{"compound": "low-density amorphous InGaZnO4 (5.53 g/cm³)", "system": "O atom (bonded to 2 In and 2 Zn; 3.35 Å from the defect) at an O vacancy holding one H (charge +1; as H on metal; the missing O was bonded to 3 In and 1 Ga; nearest metals Ga at 1.9 Å, In at 2.2 Å, In at 2.4 Å, In at 2.6 Å and Zn at 3.3 Å)", "method": "r2SCAN meta-GGA", "remark": "such values missed their lab check; a learned potential made the glass; includes a lasting rearrangement of the glass", "¹⁷O quadrupole coupling constant (C_Q) [MHz]": -2.70, "asymmetry ηQ of the quadrupole coupling tensor": 0.86}
{"compound": "the reaction SiH3F* → SiH3* + F* on Si-terminated NbSi2(10-12)", "method": "r²SCAN+rVV10//rev-vdW-DF2", "remark": "not checked against measurements", "energy of reaction with all species adsorbed separately [eV]": -0.14}
{"compound": "the gas-phase dissociative electron attachment e⁻ + Si(NMe2)4 → Si(NMe2)3 + NMe2⁻", "method": "r²SCAN-D4//ωB97X-D3(BJ)", "remark": "not checked against measurements", "Eth (thermochemical, 0 K) [eV]": 3.40}
{"compound": "N-doped rutile TiO2 with 1 N replacing O and 1 interstitial H per 8 formula units", "system": "most stable of the configurations tested, unstressed, monoclinic Cm", "method": "DD-PBE0 on r²SCAN+rVV10 geometries", "remark": "not checked against measurements", "theoretical band gap [eV]": 3.2}
{"compound": "(2×1)-reconstructed Si(100) surface with each dimer atom capped by a single H", "system": "etch step (*Si)2(*SiH)Si(OH) + HF(g) → (*Si)(*SiH)SiF(OH) + *SiH (HF breaking the Si-Si back bond), simulation box with 1.18 nm² in-plane area", "method": "r²SCAN+rVV10", "Si-F distance at the transition state (a bond that the reaction forms) [Å]": 2.09, "Si-H distance at the transition state (a bond that the reaction forms) [Å]": 1.71, "scissile F–H bond length in the transition structure [Å]": 1.32, "TS bond distance of the Si–Si bond cleaved in the reaction [Å]": 2.69, "lower bound on the magnitude of the TS imaginary frequency [cm-1]": 951}
{"compound": "diffusion of the Sc self-interstitial along the coincidence interface of Al3Sc(111) with N-terminated WC-type TaN(0001)", "system": "commensurate 1:4 interface supercell, rotated 0°, TaN strained -1.6%/-1.6%", "method": "RPBE", "remark": "the same calculation in r2SCAN missed its lab check; an idealized interface; the defect's lowest form includes an antisite, and might come apart; the defect probably lies lower away from the interface", "E_seg relative to the same defect in bulk Al3Sc (negative = bound) [eV]": -1.88}
{"compound": "a-InGaZnO (In:Ga:Zn = 1:1:4)", "system": "H atom (neighbours Zn at 1.80 Å (which has 3 O), Zn at 1.87 Å (4 O); nearest O at 2.13 and 2.31 Å) with the most spin in its sphere at an O vacancy holding two H (charge +1; as two H on metals; the missing O was bonded to 2 In and 2 Zn; nearest metals Zn at 2.0 Å, In at 2.0 Å, Zn at 2.2 Å, In at 2.9 Å and Ga at 3.0 Å)", "method": "HSE06 on r²SCAN geometries", "remark": "a learned potential made the glass; the structure isn't a minimum in HSE06; this form is never the stable one in HSE06", "isotropic ¹H HFCC [MHz]": 826, "principal hyperfine parameter Aii of ¹H (smallest in magnitude) [MHz]": 822, "middle eigenvalue of the ¹H hyperfine matrix (ordered by magnitude) [MHz]": 827, "principal hyperfine parameter Aii of ¹H (largest in magnitude) [MHz]": 829}
{"compound": "clean (110)-oriented RuAl surface", "system": "surface Al atom (bonded to 6 Ru and 2 Al, and to F of the adsorbate; 0.1 Å above the adsorbate-free surface's top heavy atom; one of 2 alike) beside intact adsorbed WF6, coverage = 1.00/nm2", "method": "RPBE ΔSCF on r²SCAN+rVV10 geometries", "remark": "its lab check passed, but had no case like this; partly dissociated, with a bond stretched by over 18%; its calibration, in a metal, may not carry over; at best metastable, as a reacted form is lower", "Fermi-referenced Al 2p3/2 XPS binding energy calibrated to a single measured peak [eV]": 72.48}
{"compound": "(101)-oriented α-cristobalite SiO2 with 4.9 single surface silanol groups per square nanometer", "system": "etch step (*O)3TiF + HCl(g) → (*O)2TiClF···*OH (HCl adding across the Ti-O back bond; Ti in place of the reacting Si atom), simulation box with 1.63 nm² in-plane area", "method": "r²SCAN+rVV10", "Δμz per cell (surface with adsorbed products − initial surface, z pointing out of the surface) [e Å]": -0.26}
{"compound": "the gas-phase reaction SbMe2(NMe2) → SbMe2 + NMe2", "method": "a collision-limit estimate on ωB97M-V//PBE0-D3(BJ)", "remark": "not checked against measurements", "maximum possible log10 k∞ at 200 °C, k∞ in s⁻¹": -4.9, "maximum possible log10 k∞ at 300 °C, k∞ in s⁻¹": -0.7, "maximum possible log10 k∞ at 400 °C, k∞ in s⁻¹": 2.2}
{"compound": "amorphous Si36F8O68 representing fluorosilicate glass (SiOF) with 7 at.% F", "system": "one triplet O2 molecule", "method": "r²SCAN+rVV10", "remark": "not checked against measurements; the glass is a bond-switching model; the search can miss sites where the gas takes an electron or reacts", "E(host + gas) − E(host) − E(free gas) at the most stable site (median of 5 cells) [eV]": -0.31, "ZPE-corrected solution energy at the most stable site (relative to the free gas, negative if bound, median of 5 cells) [eV]": -0.29}
{"compound": "the gas-phase dissociative ionization e⁻ + SiCl2(NiPr2) → SiCl2 + NiPr2⁺ (rearranged) + 2 e⁻", "method": "ωB97M-V//ωB97X-D3(BJ)", "remark": "not checked against measurements", "Eth (thermochemical, 0 K) [eV]": 7.14}
{"compound": "Ir2Si-terminated MnP-type IrSi(101) / 7.3 F atoms per nm² / Ir2Si-terminated MnP-type IrSi(101) junction", "system": "order bottom → top, close-packed rows parallel, leads in twin relation", "method": "r2SCAN meta-GGA", "remark": "this method missed its lab check; an idealized interface; the parted faces rebuild; a lower structure may exist", "smallest work of separation among the possible fracture planes [J/m2]": 2.07}
{"compound": "the gas-phase ion-pair formation e⁻ + GaHFCl → GaFCl⁺ + H⁻ + e⁻", "method": "CCSD(T)//ωB97X-D3(BJ)", "remark": "not checked against measurements", "Eth (thermochemical, 0 K) [eV]": 11.28}
{"compound": "Ir", "space_group": "Fm-3m, cubic", "system": "Cu substitutional (Cu_Ir), supercell size: 108 sites", "method": "r2SCAN meta-GGA", "partial charge on copper from Bader analysis [e]": 0.40, "shortest copper-iridium distance [Å]": 2.72, "off-center displacement of Cu [Å]": 0.00, "coordination number of Cu": 12, "relaxation volume [Å3]": -2.0, "average principal value of the force-dipole tensor [eV]": -4.8}
{"compound": "a-InGaZnO (In:Ga:Zn = 2:1:1)", "system": "O atom (bonded to 1 In and 2 Ga; 3.57 Å from the defect) at an O vacancy holding two H (charge 0; as two H on metals; the missing O was bonded to 1 In, 1 Ga and 2 Zn; nearest metals In at 1.9 Å, Ga at 2.0 Å, Zn at 2.1 Å, Zn at 2.2 Å and Zn at 3.6 Å)", "method": "r2SCAN meta-GGA", "remark": "such values missed their lab check; a learned potential made the glass; the sign means little, as η is near 1", "¹⁷O quadrupole coupling constant (C_Q) [MHz]": 4.41, "asymmetry ηQ of the quadrupole coupling tensor": 0.99}
{"compound": "dissociative electron attachment to gas-phase BCl(NH2)2 forming NH2⁻ and BCl(NH2)", "method": "B2GP-PLYP-D3(BJ)//ωB97X-D3(BJ)", "remark": "not checked against measurements", "Eth (thermochemical, 0 K) [eV]": 4.80}
{"compound": "monoclinic ZrO2", "space_group": "P2_1/c, monoclinic", "system": "Cl incorporated on the O sublattice (Cl_O), charge 0, spin 1/2, on the O site with 3 Zr at a mean 2.09 Å, about C1 symmetry, nucleus: Zr with 6 O at 2.10 to 2.27 Å and 1 Cl at 2.44 Å, with the most spin", "method": "HSE06 hybrid DFT", "remark": "not checked against measurements", "quadrupolar coupling constant of ⁹¹Zr [MHz]": -24.9, "asymmetry of the EFG tensor": 0.19}
{"compound": "amorphous In-Ga-Zn oxide (In:Ga:Zn = 2:2:1)", "system": "O atom (bonded to 2 Ga and 1 Zn; 2.23 Å from the defect) at interstitial H (charge -1; as H on metal; nearest metals Zn at 1.8 Å, In at 1.8 Å, Ga at 2.5 Å, Ga at 3.1 Å and In at 3.2 Å)", "method": "HSE06 on r²SCAN geometries", "remark": "such values missed their lab check; a learned potential made the glass; usually not the lowest form at this charge", "¹⁷O quadrupole coupling constant (C_Q) [MHz]": 5.80}
{"compound": "Pca2₁ Hf0.5Zr0.5O2 with 6.25% Y on cation sites, compensated by vacancies on 1.56% of O sites", "system": "epitaxially strained to the (111) plane of the polar phase at 0% biaxial strain, in its own lowest-energy orientation, single Hf15Zr15Y2O63 SQS", "method": "r2SCAN meta-GGA", "remark": "not checked against measurements", "minimum pseudocubic lattice parameter [Å]": 5.069, "intermediate pseudocubic lattice parameter [Å]": 5.113, "longest pseudocubic lattice constant [Å]": 5.271}
{"compound": "amorphous In-Ga-Zn oxide (In:Ga:Zn = 1:2:1)", "system": "In atom (neighbours O at 2.09, 2.10, 2.13 and 2.22 Å; H at 2.23 Å; nearest metal Ga at 2.76 Å; 1.84 Å from the defect) at an O vacancy holding one H (charge 0; as H on metal; the missing O was bonded to 1 In, 2 Ga and 1 Zn; nearest metals Ga at 1.7 Å, In at 1.8 Å, Ga at 2.1 Å, Zn at 2.6 Å and Zn at 3.6 Å)", "method": "HSE06 on r²SCAN geometries", "remark": "not checked against measurements; a learned potential made the glass; this method's Ga and In couplings were 30 to 70% too small in two measured radicals; the isotropic part lacks core polarization; this form is never the stable one in HSE06", "isotropic hyperfine interaction with the indium-115 nucleus [MHz]": 1470, "principal hyperfine parameter Aii of ¹¹⁵In (smallest in magnitude) [MHz]": 1397, "A_mid(¹¹⁵In) (hyperfine principal value of intermediate magnitude) [MHz]": 1402, "largest-magnitude principal value of the ¹¹⁵In hyperfine tensor [MHz]": 1610}
{"compound": "glassy Al2O3", "system": "reaction Al-O + H2 → Al-H + H-O of one molecule with one Al-O bond, single typical site: bond length 1.78 Å, Al under attack with 5 O neighbors, departing O with 3 Al neighbors and angles to the bond of 129° and 136°", "method": "r²SCAN+rVV10", "remark": "this method missed its lab check on reaction energies; a learned potential made the glass; other bonds change too; the search is unsure in glasses with a metal; the attacked bond doesn't fully break", "reaction energy relative to the gas-phase molecule and the pristine glass (negative = exothermic) [eV]": 1.80}
{"compound": "atomic F on Si-precovered Mo(321) (16.2 Si/nm²)", "system": "slab area 1.11 × 10⁻¹⁴ cm² per cell", "method": "rev-vdW-DF2", "remark": "the surface itself rearranges", "shortest F–Si bond length between adsorbate and surface [Å]": 1.62}
{"compound": "HfO2", "space_group": "P2_1/c, monoclinic", "system": "baddeleyite, a < b < c, β = 100°, (001) biaxial loading, εxx = εyy > 0, σzz = 0 with z normal to the plane", "method": "r2SCAN meta-GGA", "ΔV/V0 at 6% biaxial strain [%]": 8.2}
{"compound": "gas-phase dissociation SnH3(NMe2)⁺ → SnH3 + NMe2⁺", "method": "ωB97M-V//ωB97X-D3(BJ)", "remark": "not checked against measurements; a ground state's spin is unsure; the ion is taken intact, though it has a lower isomer", "energy of dissociation at 0 K [eV]": 3.88}
{"compound": "Si(111) surface covered with SiO2", "system": "Si dangling bond (backed by three Si, a centre of the Pb family) near the interface, EF at VBM(Si), relative to H2 molecules, site 0.9 Å into Si from interface 2", "method": "r2SCAN meta-GGA", "remark": "one site in one model; not checked against measurements", "defect formation energy with the hydrogen-passivated site as the starting structure, charge +1 [eV]": 1.29, "defect formation energy with the hydrogen-passivated site as the starting structure, charge 0 [eV]": 1.14, "defect formation energy with the hydrogen-passivated site as the starting structure, charge -1 [eV]": 1.82}
{"compound": "L12 Zr3Al", "system": "(110) single crystal, in-plane transport perpendicular to [001], fully diffuse surface scattering (p = 0)", "method": "r²SCAN + a Boltzmann size-effect model", "remark": "not checked against measurements; its bulk resistivity comes from a calculation that missed its lab check", "ρ(295 K) of a square wire, w = h = 5 nm [uOhm cm]": 60.8, "ρ(295 K) of a square wire, w = h = 10 nm [uOhm cm]": 48.2, "ρ(295 K) of a square wire, w = h = 20 nm [uOhm cm]": 41.8}
{"compound": "Ru", "space_group": "P6_3/mmc, hexagonal", "system": "Ti replacing Ru at the 1/3⟨11-20⟩(0001) edge dislocation, b = 1/3⟨11-20⟩, ξ ∥ ⟨1-100⟩, gliding on (0001), periodic images of the defect 9.3 Å apart along the line", "method": "DFT (PBEsol)", "Ti nearest-neighbour distance in bulk [Å]": 2.65, "Lowdin charge of Ti, bulk [e]": 0.34}
{"compound": "native copper oxide modeled as Cu2O(100) with 5.6 bridging OH nm⁻²", "system": "tetrakis(ethylmethylamido)hafnium adsorbed, 1.43 nm² of surface per supercell", "method": "transition-state theory on rev-vdW-DF2//r²SCAN+rVV10", "remark": "not checked against measurements", "activation energy for molecular desorption from the Arrhenius equation at 250 °C [eV]": 1.04, "log10 of the molecular desorption rate constant in s⁻¹ at 150 °C": 9.3, "log10 of the molecular desorption rate constant in s⁻¹ at 250 °C": 11.7}
{"compound": "Lu2Ni12As7", "space_group": "P-6, hexagonal", "system": "r2SCAN-relaxed structure", "method": "HSE06 + Boltzmann transport with a constant mean free path", "remark": "not checked against measurements", "[ρ(B) − ρ(0)]/ρ(0) (orbital, B ⊥ J, mean of three axes, Bλ = 100 T nm) [%]": 1.7, "[ρ(B) − ρ(0)]/ρ(0) (orbital, B ⊥ J, mean of three axes, Bλ = 1000 T nm) [%]": 61, "orbital Δρ/ρ (B ∥ I, three-axis average, Bℓ = 100 T nm) [%]": 0.89, "orbital Δρ/ρ (B ∥ I, three-axis average, Bℓ = 1000 T nm) [%]": 19}
{"compound": "aqueous conversion of [Co(HO2)(O2)(H2O)4] (octahedral, quintet, ligand bound by 2 O, protonated at O) to [Co(HO2)(O2)(H2O)3] (trigonal bipyramidal, quintet, ligand bound by 2 O, protonated at O)", "system": "balanced by liquid water; ligand, in any protonation state: peroxide", "method": "ωB97M-V/SMD//B3LYP-D4 with no outer waters", "remark": "not checked against measurements; a ligand is largely a radical, so the oxidation state is only formal", "Gibbs energy change under standard-state conditions at 25 °C [kJ mol⁻¹]": 13.7}
{"compound": "ZrO2:Ca (3.12 cat%) in the monoclinic P21/c phase with compensating V_O on 1.56% of sites", "system": "epitaxially strained to the (111) plane of the polar phase at +2% biaxial strain, in its own lowest-energy orientation, single Zr31CaO63 SQS", "method": "HSE06 on r²SCAN+rVV10 geometries", "remark": "not checked against measurements", "highest occupied level relative to that of the polar Pca2_1 film, aligned at the anions [eV]": -0.16, "CBM relative to the polar Pca21 film's CBM, anion-aligned [eV]": -0.07}